{"formula": "Pd2CoNiSn8", "sg": "I4/mmm", "xc": "mBEEF", "remark": "doubtful: it includes the strain energy of another functional's geometry", "energy of mixing ΔE_mix (reference states: PdNiSn4 and PdCoSn4, both in space group P4/mmm) [meV/atom]": 3.149}